First-principles data

Q: What does rVV10 give for Zr3S4Te2 (space group P3m1)?
A: The elastic constant C33 is 41.73 GPa, the elastic constant C44 is 9.67 GPa and the Poisson's ratio (Hill average) is 0.254.

Task: estimate the HSE result for tetragonal VPd5Zn (space group P4/mmm, no. 123).
Answer: elastic constant C33 192.0 GPa, elastic constant C44 92.55 GPa, Poisson's ratio (Hill average) 0.300, longitudinal speed of sound in a polycrystal 4.985 km/s, transverse speed of sound in a polycrystal 2.662 km/s and elastic Debye temperature 358.0 K

Q: What does GGA-PBEsol give for HfV3Si2C2 (space group P3m1)?
A: The elastic constant C33 is 334.3 GPa, the elastic constant C44 is 185.8 GPa, the Poisson's ratio (Hill average) is 0.266, the longitudinal speed of sound in a polycrystal is 7.056 km/s, the transverse speed of sound in a polycrystal is 3.984 km/s and the elastic Debye temperature is 576.3 K.

Task: estimate the GGA-PBEsol result for hexagonal MgAgBi (space group P63mc, no. 186).
Answer: elastic constant C33 80.72 GPa, elastic constant C44 9.10 GPa, Poisson's ratio (Hill average) 0.405, longitudinal speed of sound in a polycrystal 2.997 km/s, transverse speed of sound in a polycrystal 1.200 km/s and elastic Debye temperature 140.1 K